First-principles data

According to transition-state theory on RPBE with PBEsol's prefactor, a single manganese adatom on titanium (0001) subjected to 3% in-plane biaxial compression (remark: not checked against measurements; the adatom is metastable, as it's lower once it enters or rearranges the surface; probably depends on the cell's size; functionals disagree on its spin; the clean slab's structure differs between functionals; only a scale, as the barrier is under 3 kT) has a rate per path of hopping in the easiest direction (25 °C) of 4e+12 s⁻¹, a rate per path of hopping in the easiest direction (100 °C) of 4.3e+12 s⁻¹, a rate per path of hopping in the easiest direction (250 °C) of 4.6e+12 s⁻¹ and a rate per path of hopping in the easiest direction (400 °C) of 4.9e+12 s⁻¹.
According to ωB97X-D3(BJ), gaseous MnCp(CO)(OH2) (name: aqua(carbonyl)(cyclopentadienyl)manganese) (remark: a ground state's spin is unsure) has a Hirshfeld spin population on the carbonyl ligand of -0.33 and a Hirshfeld spin population on the aqua ligand of 0.06.
At the CCSD(T)//ωB97X-D3(BJ) level, the gas-phase ion-pair formation e⁻ + InBr3(NCMe) → InBr3⁻ + MeCN⁺ + e⁻ (NCMe: acetonitrile) (remark: not checked against measurements) shows a thermochemical threshold energy at 0 K of 10.58 eV.
According to r²SCAN, a single La impurity atom in densified SiO2 glass (q = 0, average of the lowest-energy sites of the cells) (remark: this method missed its lab check; the glass is a bond-switching model) has a distance from La to its nearest atom of 2.14 Å.
At the HSE level, C_O+H near the a-SiO2/a-InGaZnO4 interface (model 2) (3.7 Å from interface 1 on the amorphous InGaZnO4 side) (remark: one site in one model; includes a wider rearrangement of the stack; an unsure charge correction; the passivant doesn't stay bonded at the defect; its depth differs with its charge; not checked against measurements) shows a passivation reaction energy (negative if exothermic) exchanging atoms with H2 molecules (Fermi level at mid-gap of amorphous InGaZnO4) of -1.10 eV.
According to optB86b-vdW, two GaSe-type Ga2SSe layers, S-Ga-Ga-Se (from the bottom) on Se-Ga-Ga-S (from the bottom), AbbA BccB stacked (sites labeled bottom to top, uppercase for anions and lowercase for cations) (remark: not checked against measurements) has a valence band maximum relative to the vacuum above of -5.749 eV and a conduction band minimum relative to the vacuum above of -3.999 eV.
At the r2SCAN on rescaled PBEsol geometries level, a free-standing 0.48 nm diameter [100] nanowire of nickel (Ni) [Fm-3m] (6-atom repeat unit) (remark: not checked against measurements) shows an excess energy over the bulk crystal (0 K) of 1.522 eV/atom and an excess energy per nominal surface area (0 K) of 2.79 J/m².
According to G0W0@ωB97X-D3(BJ)//ωB97X-D3(BJ), gaseous PH(NMe2) (name: (dimethylamido)hydridophosphorus) (remark: not checked against measurements) has a binding energy of occupied level 7 (counted from the highest, with levels of like energy grouped) of 13.8 eV, a binding energy of occupied level 8 (counted from the highest, with levels of like energy grouped) of 14.4 eV, a binding energy of occupied level 9 (counted from the highest, with levels of like energy grouped) of 15.6 eV, a binding energy of occupied level 10 (counted from the highest, with levels of like energy grouped) of 16.1 eV, a binding energy of occupied level 11 (counted from the highest, with levels of like energy grouped) of 16.1 eV and a binding energy of occupied level 12 (counted from the highest, with levels of like energy grouped) of 18.5 eV.